Calculated properties

r2SCAN+rVV10//rev-vdW-DF2 gives hydrogenation of the surface acac ligand to Hacac* by CH3OH*, leaving CH3O*, on Pt(111) (Hacac: acetylacetone (enol), acac: acetylacetonate) (remark: not checked against measurements) a reaction energy with each species adsorbed separately of 0.09 eV.